When VMoTe2Se2 (P3m1) (+1.5% (0001) biaxial strain) is calculated with r2SCAN+rVV10, the N(E) within ~0.2 eV of E_F is 0.146 states/eV per atom, the spin polarisation near the Fermi level is 54.87 % and the largest local magnetic moment (spin contribution) is 1.210 μB.
When Ni2CuSn (Pmm2) is calculated with r2SCAN+rVV10, the N(E) within ~0.2 eV of E_F is 0.541 states/eV per atom.
We ran DFT (PBE) on CdTi (P4/nmm) and found that its N(E) within ~0.2 eV of E_F is 0.634 states/eV per atom and its average electron speed at the Fermi level is 3.451 10⁵ m/s.
When Hf2CSi (R-3m) is calculated with DFT (LDA), the N(E) within ~0.2 eV of E_F is 0.364 states/eV per atom.
We ran DFT (r2SCAN) on DyAl (Pm-3m) and found that its N(E) within ~0.2 eV of E_F is 4.318 states/eV per atom, its average electron speed at the Fermi level is 0.742 10⁵ m/s, its spin polarisation near the Fermi level is -92.00 % and its largest local magnetic moment (spin contribution) is 4.836 μB.
We ran DFT (PBEsol) on GaBNSb (R3m) and found that its N(E) within ~0.2 eV of E_F is 0.133 states/eV per atom.
We ran DFT (PBEsol) on Au2Ti (I4/mmm) (at the lattice parameters of ScAu2) and found that its N(E) within ~0.2 eV of E_F is 0.640 states/eV per atom, its average electron speed at the Fermi level is 2.178 10⁵ m/s, its spin polarisation near the Fermi level is 41.26 % and its largest local magnetic moment (spin contribution) is 0.291 μB.
We ran WC on In4P2NSb (R3m) and found that its N(E) within ~0.2 eV of E_F is 0.127 states/eV per atom.
We ran DFT (r2SCAN) on Rb2ZnPtCl6 (P-3m1) (remark: doubtful: a missing or small moment may come from starting with too little spin, or none) and found that its N(E) within ~0.2 eV of E_F is 0.767 states/eV per atom.
When Au2Br3 (R-3c) is calculated with DFT (PBEsol), the N(E) within ~0.2 eV of E_F is 0.823 states/eV per atom.
We ran DFT (PBEsol) on ZrTiSe4 (P2/m) (-2.4% biaxial strain in the (100) plane) (remark: doubtful) and found that its N(E) within ~0.2 eV of E_F is 0.204 states/eV per atom.
When MnPTe3 (C2/m) is calculated with DFT (PBE), the N(E) within ~0.2 eV of E_F is 0.547 states/eV per atom, the spin polarisation near the Fermi level is 28.25 % and the largest local magnetic moment (spin contribution) is 4.037 μB.
When WTaCN (Pmm2) (-1.5% uniaxial deformation along [001]) is calculated with WC, the N(E) within ~0.2 eV of E_F is 0.086 states/eV per atom.
When MgGeAs2 (R-3m) is calculated with DFT (PBEsol), the N(E) within ~0.2 eV of E_F is 0.530 states/eV per atom and the average electron speed at the Fermi level is 6.551 10⁵ m/s.
When Al4ScNa (Pm) is calculated with DFT (PBE), the N(E) within ~0.2 eV of E_F is 0.489 states/eV per atom.
We ran DFT (PBE) on rock-salt TiN (Fm-3m) and found that its N(E) within ~0.2 eV of E_F is 0.394 states/eV per atom and its average electron speed at the Fermi level is 7.443 10⁵ m/s.